Calculations on Na₂CaMnBr₆ (R3) with r2SCAN+U+rVV10 yield an electron band mass of 28.00 m_0.
With r2SCAN+U+rVV10, we obtain for CsK₂TiBr₆ (P1) an electron band mass of 31.00 m_0.
Calculations on CsSnICl₂ (P2₁/m) with r2SCAN+rVV10 yield an electron band mass of 0.37 m_0.
Calculations on RbLiPa2S5 (I4/mcm) with DFT-r2SCAN yield an electron band mass of 8.00 m_0.